First-principles data

r²SCAN+rVV10 run on C18H14N8 (P-1) finished: electron band mass = 4.70 m₀
r²SCAN run on LaMnCoC2 (I-4m2) finished: total magnetic moment per atom = 0.00 Bohr magnetons per atom